## As4Se8Si [F-43m]
r²SCAN+rVV10 and r²SCAN results
remark: signs depend on the cell's orientation
piezoelectric stress coefficient e14: -0.28 C m⁻²